Calculated properties

## RbCsTeF6 (No. 143), neutral V_{F} center (4-fold site), 27-atom cell
HSE06 results
mean outward shift of the defect site's first shell of neighbours: 0.244 Å
largest shift of a host atom: 1.030 Å

## Al2In2N3Sb (No. 6), neutral In_{Al} center (site 4 of 4), 32-atom cell
r2SCAN+SOC results
density of states within about 0.4 eV of the Fermi level: 0.118 states/eV per atom